Cu2Ta4O11 [C2/c]
functional: r²SCAN
calculated band gap: 1.52 eV

CaNd4Sb4Te [I4/mmm]
functional: r²SCAN
remark: 4f levels left out
calculated band gap: 0.00 eV

rhombohedral Cr5O12 [R-3, no. 148]
functional: r²SCAN+U
calculated band gap: 1.91 eV

tetragonal CdSnBi2 [I-42d, no. 122]
functional: HSE06
calculated band gap: 0.00 eV

monoclinic Zn4Al2SbAsSe4 [C2, no. 5]
functional: r²SCAN
calculated band gap: 1.41 eV

InAl3N4 [Cm]
functional: HSE06
calculated band gap: 3.50 eV

cubic LiCa4B3N6 [Im-3m, no. 229]
functional: HSE06
calculated band gap: 3.35 eV

trigonal ZnHfN2 [P3m1, no. 156]
functional: an optimally tuned hybrid with spin-orbit coupling
calculated band gap: 3.33 eV

orthorhombic CaGd2ThS6 [Pmn21, no. 31]
functional: HSE06
calculated band gap: 1.32 eV

orthorhombic Si4SeS7 [Cccm, no. 66]
functional: HSE06
calculated band gap: 3.22 eV

cubic KBa3GeSe3 [I-43m, no. 217]
functional: HSE06
calculated band gap: 1.68 eV

FeHfTe [F-43m]
functional: r²SCAN
calculated band gap: 1.35 eV

RbMgWN3 [Cmcm]
functional: HSE06
calculated band gap: 1.62 eV

monoclinic AgPtO(AsO4) [C2/c, no. 15]
functional: r²SCANh
calculated band gap: 0.97 eV

hexagonal LaY2N3 [P61, no. 169]
functional: r²SCAN
calculated band gap: 1.39 eV

rhombohedral Cs2Rb2NaSnWO3F9 [R3m, no. 160]
functional: HSE06
calculated band gap: 5.17 eV

orthorhombic Zr12Sn2TcSiO32 [Fmm2, no. 42]
functional: PBE0
calculated band gap: 4.10 eV

trigonal Ba24Ir(BO3)8P7 [P-3m1, no. 164]
functional: HSE06
calculated band gap: 2.01 eV

monoclinic KNaBiS2 [Pc, no. 7]
functional: an optimally tuned hybrid with spin-orbit coupling
calculated band gap: 2.41 eV

La2SnO [P21/c]
functional: r²SCAN
calculated band gap: 0.00 eV

Cd3GeTe4 [I-42m]
functional: r²SCAN+rVV10
calculated band gap: 1.05 eV

triclinic TiGeF6 [P1, no. 1]
functional: HSE06
calculated band gap: 4.86 eV

trigonal Rb2TlPt3Ir3B7N7Te12 [P3, no. 143]
functional: HSE06
calculated band gap: 0.44 eV

trigonal Sc2AlSiSe4 [P-3m1, no. 164]
functional: HSE06
calculated band gap: 0.92 eV

tetragonal GeSi8C9 [I-4m2, no. 119]
functional: r²SCAN+rVV10
calculated band gap: 1.72 eV

cubic In [P4132, no. 213]
functional: r²SCAN+rVV10
calculated band gap: 0.00 eV
lab value: In (phase not stated): band gap = 0 eV (a metal, no gap)

monoclinic Cr2TiO8 [C2/m, no. 12]
functional: an optimally tuned hybrid
calculated band gap: 2.85 eV

monoclinic TiAsTe4 [Cm, no. 8]
functional: r²SCAN+D4
calculated band gap: 0.00 eV

DyRuSiB [P212121]
functional: r²SCAN
remark: 4f levels left out
calculated band gap: 0.00 eV

tetragonal Mg8MoCd8Sn15As32 [P-4, no. 81]
functional: HSE06
calculated band gap: 0.84 eV

Ag15Al7Cm[BO3(OH)](BO4)7 [P1]
functional: HSE06
calculated band gap: 2.36 eV

trigonal LiB8N8 [P3m1, no. 156]
functional: r²SCAN+D4
calculated band gap: 0.00 eV